r²SCAN predicts that AlCrTiC [P3̄m1] (P3m1 order with 17% unlike pairs) (remark: doubtful: it includes the strain energy of another functional's geometry) has a heat of formation of -0.41 eV atom⁻¹. GW (G₀W₀@PBE) predicts that SnCN₂ [R3̄m] has a computed energy band gap of 0.89 eV. PBE gives 10H-ZnS (+4.5% uniaxial strain along [0001], other dimensions held) a computed minimum vertical band gap of 1.732 eV. In experiments on unstrained ZnS (cubic, F-43m), the band gap is 3.8 eV (single crystal). PBEsol predicts that dhcp Al (remark: without LO-TO splitting) has a highest phonon wavenumber at q = 0 (without LO–TO splitting) of 322 1/cm. PBEsol predicts that MoW [R3̄m] has a mass density of 14.98 g/cm^3, an average nearest-neighbour interatomic distance of 2.720 Å, an a-axis length of 8.888 Å and a c of 5.440 Å. PET-MAD-S 1.6 (machine-learned potential) predicts that Si2GeSn [Pm] (+4.5% biaxial strain in the (010) plane, other dimensions held) has an E_strained − E_unstrained of 44.98 meV per atom and an average in-plane normal stress (+ tensile, − compressive) of 5.971 GPa. HSE06@PBE predicts that NaCl (-3% uniaxial strain along [111]) has a computed minimum vertical band gap of 6.431 eV. Experiment gives unstrained NaCl (Fm-3m) a band gap of 9.0 eV (approximate value). EAM (force field) gives Cu₃Pt₂CoFe₂ [Pmm2] (remark: without LO-TO splitting) a highest phonon wavenumber at q = 0 (without LO–TO splitting) of 274 1/cm. r²SCAN gives zinc-blende SiGe [F4̄3m] a cell volume per atom of 21.4 Å3/atom. HSE06@PBE gives Ge₃Si₃N₈ [Pm] (-1.2% biaxial strain in the (100) plane) a computed minimum vertical band gap of 4.601 eV. PBE predicts that TaTiC [P3m1] has a wavenumber of the lowest-lying optical phonon at the Brillouin zone centre (negative if imaginary) of 161.3 1/cm. PBE gives Zr3GeO8 [Immm] a largest Zr–ligand distance in the first coordination shell of 2.149 Å.